Computed values

Q: What does optB88-vdW on rev-vdW-DF2 geometries give for an ordered monolayer of the sulfonic acid C6H6O3S (R-SO3H → RSO3* + H*, R = phenyl, H* on a surface anion) on clean (0001) facet of α-phase Al₂O₃ (remark: this kind of calculation missed its lab check; at one density or more, includes a rearrangement of the surface)?
A: The surface density that minimises the energy per adsorbed molecule (2.56, 3.41 and 5.11 compared) is 2.56 molecules/nm².

Q: What does r2SCAN+rVV10 on rev-vdW-DF2 geometries give for an ordered monolayer of the thiol C2H6S (R-SH → RS* + ½ H2, R = ethyl) on bare Cu(111) (remark: this kind of calculation missed its lab check; without the metal adatoms that real thiolates bind)?
A: The surface density that minimises the energy per adsorbed molecule (3.64, 4.55 and 5.21 compared) is 3.64 molecules/nm².

Task: estimate the BEEF-vdW on rev-vdW-DF2 geometries result for an ordered monolayer of the phosphonic acid C2H7O3P (R-PO(OH)2 → RPO3H* + H*, R = ethyl, H* on a surface anion) on bare (001) surface of the monoclinic polymorph of HfO₂ (remark: this kind of calculation missed its lab check; at one density or more, protons moved, so the layer isn't quite the equation's product; at one density or more, includes a rearrangement of the surface).
Answer: optimal packing density in terms of energy per molecule, comparing 2.53 and 3.79 2.53 molecules/nm²

Task: estimate the r2SCAN+rVV10 on rev-vdW-DF2 geometries result for an ordered monolayer of the sulfonic acid C18H38O3S (R-SO3H → RSO3* + ½ H2, R = octadecyl) on clean Mo(110) (remark: this kind of calculation missed its lab check).
Answer: surface density that minimises the energy per adsorbed molecule (3.58, 4.09 and 4.77 compared) 4.77 molecules/nm²

Q: What does r2SCAN+rVV10 on rev-vdW-DF2 geometries give for an ordered monolayer of the amine C12H27N (R-NH2 → RNH2*, R = dodecyl) on pristine (111) face of Cu₂O (remark: this kind of calculation missed its lab check; a non-stoichiometric surface may be more stable; at one density or more, not every molecule is bonded to the surface; at one density or more, includes a rearrangement of the surface)?
A: The optimal packing density in terms of energy per molecule, comparing 3.23 and 4.84 is 3.23 molecules/nm².

Task: estimate the rev-vdW-DF2 result for an ordered monolayer of the phosphonic acid C2H7O3P (R-PO(OH)2 → RPO3H* + H*, R = ethyl, H* on a surface anion) on clean TiO₂ anatase (101) (remark: this kind of calculation missed its lab check; at one density or more, protons moved, so the layer isn't quite the equation's product).
Answer: surface density that minimises the energy per adsorbed molecule (2.58, 3.45 and 5.17 compared) 2.58 molecules/nm²

Q: What does rev-vdW-DF2 give for an ordered monolayer of the phosphonic acid C6H7O3P (R-PO(OH)2 → RPO3H* + H*, R = phenyl, H* on a surface anion) on bare (001) surface of the monoclinic polymorph of WO₃ (remark: this kind of calculation missed its lab check; at one density or more, protons moved, so the layer isn't quite the equation's product)?
A: The optimal packing density in terms of energy per molecule, comparing 1.84 and 3.69 is 1.84 molecules/nm².

Q: What does BEEF-vdW on rev-vdW-DF2 geometries give for an ordered monolayer of the thiol C12H10S (R-SH → RS* + H*, R = biphenyl-4-yl, H* on a surface anion) on bare monoclinic ZrO2(-111) (remark: this kind of calculation missed its lab check; at one density or more, protons moved, so the layer isn't quite the equation's product)?
A: The optimal packing density in terms of energy per molecule, comparing 2.25 and 4.51 is 2.25 molecules/nm².

Task: estimate the BEEF-vdW on rev-vdW-DF2 geometries result for an ordered monolayer of the thiol C18H38S (R-SH → RS* + ½ H2, R = octadecyl) on pristine (100) face of TiN (remark: this kind of calculation missed its lab check).
Answer: surface density that minimises the energy per adsorbed molecule (3.2, 3.74 and 4.48 compared) 3.74 molecules/nm²

Task: estimate the rev-vdW-DF2 result for an ordered monolayer of the sulfonic acid C6H6O3S (R-SO3H → RSO3* + ½ H2, R = phenyl) on clean W(110) (remark: this kind of calculation missed its lab check).
Answer: surface density that minimises the energy per adsorbed molecule (3.54, 4.04 and 4.72 compared) 4.72 molecules/nm²

Task: estimate the optB88-vdW on rev-vdW-DF2 geometries result for an ordered monolayer of the amine C6H7N (R-NH2 → RNH2*, R = phenyl) on clean Co(0001) (remark: this kind of calculation missed its lab check).
Answer: surface density that minimises the energy per adsorbed molecule (3.17, 3.81 and 4.76 compared) 3.17 molecules/nm²

Q: What does BEEF-vdW on rev-vdW-DF2 geometries give for an ordered monolayer of the phosphonic acid C2H7O3P (R-PO(OH)2 → RPO3H* + ½ H2, R = ethyl) on bare Ru(0001) (remark: this kind of calculation missed its lab check)?
A: The surface density that minimises the energy per adsorbed molecule (3.17, 3.97 and 4.54 compared) is 3.97 molecules/nm².